Calculated properties

With PBE+D3(BJ), we obtain for S2 Se1 Te1 Zr2 (Pm) a mean spacing of the layers of 6.111 Å.

Calculations on S4 V1 W1 (C2/m) with PBE+D3(BJ) yield a mean spacing of the layers of 5.898 Å.

With r2SCAN+D3(BJ), we obtain for Mo1 S4 Ta1 (C2/m) a mean spacing of the layers of 6.091 Å.

Calculations on C2 Mn1 O6 (P21/c) with PBE+D3(BJ) yield a mean spacing of the layers of 4.795 Å.

Calculations on Hf2 S6 Ti1 (C2/m) with PBE+D3(BJ) yield a mean spacing of the layers of 5.694 Å.

With PBE+D3(BJ), we obtain for Ge1 S2 Se2 Sn1 (P2/m) a mean spacing of the layers of 5.827 Å.

Calculations on S2 Se2 Sn1 Zr1 (Pm) with r2SCAN+D3(BJ) yield a mean spacing of the layers of 6.077 Å.

With PBE+D3(BJ), we obtain for Mo2 S3 Se1 (Pm) a mean spacing of the layers of 6.119 Å.

With r2SCAN+D3(BJ), we obtain for Hf1 S1 Se1 (Cm) a mean spacing of the layers of 6.069 Å.

With PBE+D3(BJ), we obtain for HfZrSe2Te2 (P2/m) a mean spacing of the layers of 6.404 Å.

Calculations on Pt1 Se2 Te2 Zr1 (Pm) with PBE+D3(BJ) yield a mean spacing of the layers of 5.854 Å.

Calculations on Hf1 Pt1 Se2 Te2 (Pm) with PBE+D3(BJ) yield a mean spacing of the layers of 6.134 Å.

Calculations on Hf2 S8 Sn1 Ti1 (Pm) with PBE+D3(BJ) yield a mean spacing of the layers of 5.720 Å.

With PBE+D3(BJ), we obtain for Mo3 S8 W1 (Cm) a mean spacing of the layers of 5.995 Å.

Calculations on Hf4Se3S5 (Cm) with PBE+D3(BJ) yield a mean spacing of the layers of 5.932 Å.

With PBE+D3(BJ), we obtain for Mo1 S2 Se2 W1 (Pm) a mean spacing of the layers of 6.182 Å.